| formula | symmetry | case | theory | remark | result |
|---|---|---|---|---|---|
| Sc4C2SbTe | P-6m2, #187 | neutral Sb_{Sc} (site 2 of 2), 32-atom cell | GGA-PBEsol | - | average DOS within approximately ±0.4 eV of the Fermi level 0.378 states/eV per atom |
| Sc2HfZr4Ti | P4/mmm | neutral O interstitial, 32-atom cell | r2SCAN+D3(BJ)-ATM | - | average DOS within approximately ±0.4 eV of the Fermi level 1.258 states/eV per atom |
| La8Rh5Ag | I-4 | Cu substituting for Rh (site 2 of 2), 1 in 10 | HSE06 hybrid DFT | - | average DOS within approximately ±0.4 eV of the Fermi level 0.571 states/eV per atom |
| ordered MoCoGe0.25Si0.75 | C2, #5 | Al_{Si} (site 1 of 2), 1 in 9 | r2SCAN meta-GGA | - | average DOS within approximately ±0.4 eV of the Fermi level 0.669 states/eV per atom |
| TaTi5C5 | P-1, #2 | - | WC | - | average DOS within approximately ±0.4 eV of the Fermi level 0.364 states/eV per atom |
| MgVRuCo | F-43m | neutral Co vacancy, 32-atom cell | HSE06 hybrid DFT | doubtful: the average over energy may be far from the value at the Fermi level itself, and can even change the other way | average DOS within approximately ±0.4 eV of the Fermi level 0.255 states/eV per atom |
| FeCo3Al2 | P4/mmm | - | HSE06 hybrid DFT | - | average DOS within approximately ±0.4 eV of the Fermi level 0.173 states/eV per atom; spin polarisation of the electronic states near the Fermi level 28.34 %; maximum atom-resolved spin moment 3.257 μB |
| PdPt2Ge | Fmmm, #69 | neutral V_{Pd}, 32-atom cell | r2SCAN+SOC | - | average DOS within approximately ±0.4 eV of the Fermi level 0.371 states/eV per atom |
| InAgAuCa | F-43m, #216 | neutral V_{In}, 32-atom cell | HSE06 hybrid DFT | - | average DOS within approximately ±0.4 eV of the Fermi level 0.305 states/eV per atom |
| Al4Ga3AuBa2 | P-4m2, #115 | La_{Ba}, 1 in 8 | GGA-PBEsol | - | average DOS within approximately ±0.4 eV of the Fermi level 0.334 states/eV per atom |
| ordered Mg0.8Zn0.2Rh | P4/mmm, #123 | - | rMS-RPBEl | - | average DOS within approximately ±0.4 eV of the Fermi level 0.685 states/eV per atom |
| Mn3LaGe2 | P63/mmc, #194 | - | HSE06 hybrid DFT | - | average DOS within approximately ±0.4 eV of the Fermi level 0.431 states/eV per atom; spin polarisation of the electronic states near the Fermi level -48.08 %; maximum atom-resolved spin moment 4.551 μB |
| ZnMnLa2N | P4/mmm, #123 | neutral V_{La}, 30-atom cell | r2SCAN meta-GGA | - | average DOS within approximately ±0.4 eV of the Fermi level 0.591 states/eV per atom; total spin magnetic moment of the cell 0.000 μB; maximum atom-resolved spin moment 3.198 μB |
| In2Pt3 | P63/mmc, #194 | - | vdW-DF3-opt2 | doubtful | average DOS within approximately ±0.4 eV of the Fermi level 0.226 states/eV per atom |
| La6P5S | C2/m, #12 | neutral V_{P} (site 2 of 3), 36-atom cell | HSE06 hybrid DFT | - | average DOS within approximately ±0.4 eV of the Fermi level 0.265 states/eV per atom |
| GaNi6W | P4/mmm, #123 | In_{Ga}, 1 in 4 | MS1 | - | average DOS within approximately ±0.4 eV of the Fermi level 0.748 states/eV per atom |
| InGa3P3Sb | Pmm2 | neutral Ga interstitial, 32-atom cell | GGA-PBEsol | - | average DOS within approximately ±0.4 eV of the Fermi level 0.245 states/eV per atom |
| Al2ZnLaSi | I4mm, #107 | - | M06-SX | - | average DOS within approximately ±0.4 eV of the Fermi level 0.329 states/eV per atom |
| GaZnAu6 | C2/m, #12 | neutral V_{Au} (next to 12 Au), 32-atom cell | GGA-PBEsol | doubtful | average DOS within approximately ±0.4 eV of the Fermi level 0.271 states/eV per atom |
| NbZrTe4 | P-3m1, #164 | neutral H_{i}, 24-atom cell | HISS | - | average DOS within approximately ±0.4 eV of the Fermi level 0.305 states/eV per atom |
| Pd5Au | P4/mmm | - | r2SCAN meta-GGA | - | average DOS within approximately ±0.4 eV of the Fermi level 1.406 states/eV per atom |
| α-Sn | - | Ca_{Sn}, 1 in 32 | r2SCAN+D3(BJ) | - | average DOS within approximately ±0.4 eV of the Fermi level 0.234 states/eV per atom |
| Al4InAg3La2 | P-4m2, #115 | neutral V_{Ag} (5-fold site), 30-atom cell | GGA-PBEsol | - | average DOS within approximately ±0.4 eV of the Fermi level 0.515 states/eV per atom |
| Cu4Nb5Si4 | I4/m, #87 | Au_{Cu}, 12.5% Au | HSE06 hybrid DFT | - | average DOS within approximately ±0.4 eV of the Fermi level 0.261 states/eV per atom |
| GaZn2La3 | P4/mmm, #123 | Ag_{Zn}, 1 in 8 | MGGAC | - | average DOS within approximately ±0.4 eV of the Fermi level 0.868 states/eV per atom |
| Cu4Ag | I4/mmm, #139 | Au_{Cu} (next to 12 Cu), 1 in 20 | HSE06 hybrid DFT | - | average DOS within approximately ±0.4 eV of the Fermi level 0.225 states/eV per atom |
| Sc4Ge2N | I4/mmm, #139 | S_{N}, 1 in 5 | HSE12s | - | average DOS within approximately ±0.4 eV of the Fermi level 0.561 states/eV per atom |
| Mg2EuSb2 | P-3m1, #164 | neutral Mg_{Eu}, 30-atom cell | r2SCAN meta-GGA | doubtful | average DOS within approximately ±0.4 eV of the Fermi level 1.142 states/eV per atom |
| IrRuO4 | Cmmm, #65 | - | optB86b-vdW | - | average DOS within approximately ±0.4 eV of the Fermi level 0.510 states/eV per atom |
| Sn2Ag5Pd | P3m1, #156 | neutral V_{Sn} (next to 3 Ag, 3 Pd and 6 Sn), 32-atom cell | r2SCAN meta-GGA | - | average DOS within approximately ±0.4 eV of the Fermi level 0.338 states/eV per atom |
| Rh6SrGe3Si | P-6m2, #187 | - | MS1 | - | average DOS within approximately ±0.4 eV of the Fermi level 0.390 states/eV per atom |
| Ga3Zn4CuNd2 | P-4m2, #115 | - | HISS | - | average DOS within approximately ±0.4 eV of the Fermi level 0.312 states/eV per atom; spin polarisation of the electronic states near the Fermi level -5.10 %; maximum atom-resolved spin moment 3.062 μB |